[r²SCAN-D4/SMD//B3LYP-D4 with 12 explicit outer waters] anation of aqueous [TiCl2(H2O)4]²⁺ by Cl⁻ yielding [TiCl3(H2O)3]⁺ + H2O (remark: the same calculation in ωB97M-V/SMD missed its lab check; the method's mean absolute error on like measurements is 1.9 log units): log10 K_assoc at T = 25 °C = 1.1
[RPBE//r²SCAN+rVV10] clean Si0.75Ge0.25(001)-2×1, strained to the lattice of Si (−1.0%), reaction SiH2Cl2(g) → SiHCl2* + H* (dissociative adsorption) at the two atoms of one dimer (bare Ge and bare Ge), 2.36 nm² cell (remark: r2SCAN+rVV10 missed its lab check on barriers; one random arrangement of the alloy): ΔE‡ (from the adsorbed state) = 0.67 eV, transition-state energy relative to the separated reactants = 0.84 eV, barrier for the reverse reaction = 1.62 eV, maximum uphill energy along the reaction pathway, from any state to any later one = 0.84 eV
[scalar-relativistic LDA] an isolated pair of neutral P and Pb atoms, lowest electronic state found, head-on collision, by centre-of-mass energy (remark: not checked against measurements; lacks spin-orbit coupling, which matters here): apsis of the collision at 1 eV = 1.784 Å, apsis of the collision at 3 eV = 1.715 Å, apsis of the collision at 10 eV = 1.566 Å, apsis of the collision at 30 eV = 1.355 Å, apsis of the collision at 100 eV = 1.081 Å
[PBEsol] amorphous SiO2 slab bearing 4.1 OH per square nanometer of surface, band of the antisymmetric Si-O stretch of O bonded to two Si (mixed with the Si-O stretch of OH bonded to Si; the lower in wavenumber of 2 such; one mode per cell) at the reacting site after the step O-H* + O-SiMe2(NMe2)* → (O)2SiMe2* + HNMe2 (earlier: SiMe2(NMe2)2 binds at O-H and loses NMe2 as HNMe2), 1.5 nm² cell (remark: one small patch, and a learned potential made the glass; the product may have lower forms): mean bond distance of the stretching bonds = 1.662 Å
[scalar-relativistic r²SCAN] an isolated pair of neutral Al and Re atoms, lowest electronic state found, spin-unrestricted: N↑ − N↓ at 0.6 Å separation = 0.00, N↑ − N↓ at 0.9 Å separation = 0.00, N↑ − N↓ at 1 Å separation = 0.00, N↑ − N↓ at 1.1 Å separation = 0.00, N↑ − N↓ at 1.2 Å separation = 2, N↑ − N↓ at 1.3 Å separation = 2
[transition-state theory on HSE06-D3(BJ)//r²SCAN+rVV10] wurtzite CoO(0001) with 5.7 bridging OH per nm² (a model of native cobalt oxide), reaction Ru(tmm)(CO)3 → Ru(tmm)(CO)2* + CO (Ru(tmm)(CO)3 = tricarbonyl(trimethylenemethane)ruthenium) at a full inhibitor layer of acetic acid (bound by AcOH + OH* → C2H3O2* + H2O; 5.7 per nm²), 1.40 nm² cell, gas at 10 Pa (remark: not checked against measurements; from a constrained structure, not a true saddle; with estimated vibrations): log10 k_fwd (k_fwd in s⁻¹, adsorbed reactant) at 250 °C = -49.1
[PBEsol on rescaled r²SCAN geometries (VASP)] aluminum (Al) (Fm-3m), substitutional Y on the Al site at the (111) intrinsic stacking fault (remark: not checked against measurements): segregation energy at the site closest to the fault plane (negative = bound) = -0.252 eV
[HSE06 + Boltzmann transport with a constant relaxation time] BaAl2Si2 (Cmcm), r2SCAN structure, axes a < c < b (remark: the same calculation in r2SCAN missed its lab check on Hall coefficients for a constant mean free path): ordinary R_H at 295 K (H ∥ a, low-field limit, negative if electron-like) = 15.4 ×10⁻¹⁰ m³/C, ordinary Hall coefficient for B ∥ b and ω_cτ ≪ 1 at 295 K (R_H < 0 for electrons) = -23.2 ×10⁻¹⁰ m³/C, initial slope dρ_H/dB of the ordinary Hall resistivity at 295 K for B ∥ c (negative if electron-like) = 1.51 ×10⁻¹⁰ m³/C, direction-averaged initial slope dρ_H/dB of the ordinary Hall resistivity at 295 K (negative if electron-like) = -2.10 ×10⁻¹⁰ m³/C
[r2SCAN] 180° wall with an (110) wall plane in the polar o-phase (Pca2_1) of Hf0.5Zr0.5O2, a twin that exchanges a and b, by the operation (b,-a,-c), cations ordered in planes that alternate along c (remark: not checked against measurements; the cell's two walls differ): domain wall energy density = 509.1 mJ/m², rigid-wall hopping barrier for one step, O staying in its cation tetrahedron = 96.7 mJ/m²
[LAK on r²SCAN geometries] amorphous In-Zn-O with In:Zn = 1:5, Zn atom (bonded to 4 O; 3.91 Å from the defect) at interstitial H (charge -1; as H on metal; nearest metals Zn at 1.6 Å, Zn at 1.7 Å, Zn at 2.7 Å, Zn at 2.8 Å and In at 2.8 Å) (remark: such values missed their lab check; a learned potential made the glass; usually not the lowest form at this charge): ⁶⁷Zn C_Q = 22.7 MHz
[r²SCAN on HSE06 geometries] zinc blende SiGe, H at an interstitial site complexed with a vacancy on the Si sublattice, an ordered alloy, charge -2, spin 1/2, about Cs symmetry, nucleus: Si with 4 Ge at 2.41 to 2.47 Å, 2.47 Å from the atom with the most spin, mean of 2 alike (remark: the isotropic part lacks core polarization): isotropic part of the ²⁹Si hyperfine tensor = -56.8 MHz, silicon-29 dipolar hyperfine coupling constant (A∥ − A_iso)/2 = -6.91 MHz
[HSE06] YAl3N4 (Cm), C substituting for Y, an ordered alloy (remark: the host's gap may be too narrow; this method missed its lab check): transition level ε(+/-) measured from the VBM = 2.96 eV, transition level ε(+/-) measured down from the CBM = 0.78 eV
[r²SCAN+rVV10] TiN (100), bare, MoCl5 adsorbed on a full inhibitor layer of ethanol (bound by EtOH → C2H5O* + ½ H2; 6.7 per nm²), less one molecule per cell,, 1.78 nm² cell: closest approach of the molecule's Mo to any inhibitor O atom = 2.25 Å, shortest Cl–Ti distance between the molecule and the surface (Cl in the molecule, Ti in the surface) = 2.41 Å, z(Mo, precursor) − z(top heavy atom, undisturbed layer) = -0.6 Å, net Bader charge of the adsorbed molecule = -1.29 e
[harmonic transition-state theory on r²SCAN+rVV10//rev-vdW-DF2] reaction Si2H6* → 2 SiH3* on Ni-terminated δ-Ni2Si(100) (axes b < a < c) (remark: the same calculation in rev-vdW-DF2 missed its lab check on barriers; an earlier saddle may be higher; it probably has a faster way to split): log10 of the rate constant of the forward reaction in s⁻¹ at 200 °C = 2.9, log10 of the rate constant of the forward reaction in s⁻¹ at 300 °C = 4.8, log10 of the rate constant of the forward reaction in s⁻¹ at 400 °C = 6.2, log10 of the reverse rate constant in s⁻¹ at 300 °C, per site at unit coverages = -3.7, log10 of the reactive sticking probability at 300 °C = 0.0
[r²SCAN-D4/SMD//B3LYP-D4] the aqueous cleavage of the Si-O bond of SiF3-OSiH3 (a cluster model of SiO2) by HF with HCl, 3 further explicit waters, etchant at 1 mol/L, its parts already together, associative path (remark: this method missed its lab check; the change with temperature is unreliable): common logarithm of the transition-state theory (TST) rate per bond per second with 1 molar pre-associated etchant at 80 °C = 5.3
[transition-state theory on rev-vdW-DF2//r²SCAN+rVV10] bare Co(0001), reaction MoO2Cl2 → MoO2Cl* + Cl* at a full inhibitor layer of (dimethylamino)trimethylsilane (bound by SiMe3(NMe2) → SiC5H14N* + ½ H2; 2.0 per nm²), less one molecule per cell,, 1.47 nm² cell, gas at 10 Pa (remark: not checked against measurements; an upper limit; with estimated vibrations): log10(r_net / s⁻¹) per site at 250 °C, competing reactions neglected = 4.2, log10(r_net / s⁻¹) per site at 400 °C, competing reactions neglected = 4.2, log10(r_net / s⁻¹) per site at 550 °C, competing reactions neglected = 4.0